First-principles data

optB86b-vdW gives a neutral Ag-on-Cu antisite in TiAgCu4 [F-43m] (24-atom cell) an electronic DOS in a window of about ±0.4 eV centered on the Fermi energy of 0.621 states/eV per atom. DFT-PBEsol predicts that Al incorporated on the Mg sublattice (AlMg) (11-fold site) in hexagonal BaMg6Ag4 [P-6m2, hexagonal] (1 of 18 replaced) has an electronic DOS in a window of about ±0.4 eV centered on the Fermi energy of 0.523 states/eV per atom. DFT-HSE06 gives the neutral La vacancy (VLa) in cubic La6Ga2NO [Fm-3m, cubic] (30-atom simulation cell) an electronic DOS in a window of about ±0.4 eV centered on the Fermi energy of 0.452 states/eV per atom. HISS predicts that Sc2SbBi [Pbcm] has an electronic DOS in a window of about ±0.4 eV centered on the Fermi energy of 0.128 states/eV per atom.